{"formula": "(110) BaGa2Si2O8 surface", "sg": "C2/c", "case": "outermost layer O, subsurface Si, from the bulk band edges", "xc": "DFT-r2SCAN", "electron affinity (EA) [eV]": 2.91}